Task: estimate the HSE06@PBE result for calcite CaCO$_{3}$ (-0.8% equibiaxial strain in (0001)).
Answer: calculated lowest direct band-gap energy E$_{dir}$ 7.378 eV

Task: estimate the HSE06@PBE result for trigonal ordered In$_{0.5}$Ga$_{0.5}$P (#156).
Answer: calculated lowest direct band-gap energy E$_{dir}$ 1.287 eV
Experimentally, In0.5Ga0.5P (alloy, F-43m) has a band gap of 1.98 eV.